1. Cu3Au-type AuAg<sub>3</sub>: r2SCAN volume 17 Å³ per atom
2. Pd2NiSn4 (R-3m): PBEsol volume 20 Å³ per atom